Compound, Space group, Theory, Result
NiVO3, P-1, r2SCAN+U, formation energy -1.98 eV per atom
U5Ge4, P6_3/mcm, r2SCAN meta-GGA, "electrons per atom (filled shells, U 6d) 2.6; band centre from the Fermi level (filled shells, U 6d) -2.50 eV; electrons per atom (filled shells, U 5f) 2.9; band centre from the Fermi level (filled shells, U 5f) -0.66 eV; electrons per atom (filled shells, Ge 4s) 1.2; band centre from the Fermi level (filled shells, Ge 4s) -8.12 eV"
Y2Sc4Ni3C3, C2/c, r2SCAN meta-GGA, nearest neighbours (Sc–C) 2.25 Å; nearest neighbours (Y–C) 2.47 Å; nearest neighbours (Sc–Ni) 2.64 Å
CsNaTiF6, Pbcm, r2SCAN meta-GGA, energy above hull 0.0 meV/atom; cohesive energy 4.81 eV/atom; density 3.53 g/cm³
La2OSeF2, P6_3/m, r2SCAN meta-GGA, volume 19.1 Å³ per atom
BaSrAu2Bi2, P-3m1, r2SCAN+rVV10, nearest neighbours (Au–Bi) 2.82 Å; nearest neighbours (Sr–Au) 3.46 Å; nearest neighbours (Ba–Bi) 3.62 Å
Nb6VW2, C2/m, r2SCAN meta-GGA, interband ε2 (3 eV) 19; interband ε2 (5 eV) 22
Zr5Si2As2, Cmce, r2SCAN meta-GGA, unscreened plasma energy of free electrons 2.15 eV; least unscreened plasma energy over polarisations 1.72 eV; lowest plasmon 18.19 eV; sunlight absorbed by an opaque piece 47 %; daylight through a 10 nm film 32 %; width of hyperbolic range 0.00 eV
Ba3Ta4MoO15, P4/mbm, r2SCAN+U, formation energy -3.21 eV per atom
La4RuIr2, C2/m, r2SCAN meta-GGA, absorption of a small sphere in water (400 to 700 nm) 11 μm²/μm³; absorption of a small sphere in water (700 to 1350 nm) 4.3 μm²/μm³
Rb3AcPu2Te6, C2/m, r2SCAN+rVV10 shifted to the HSE06 gap, refractive index at long wavelengths 2.31; electronic permittivity 5.32; refractive index at 589 nm 2.52; birefringence at long wavelengths 0.182; birefringence at 589 nm 0.335; onset of direct absorption at 1 per μm 2.22 eV
YPt4Ag, F-43m, r2SCAN meta-GGA, field gradient Vzz (Y) 0.00 ×10²¹ V/m²; field gradient Vzz (Ag) 0.00 ×10²¹ V/m²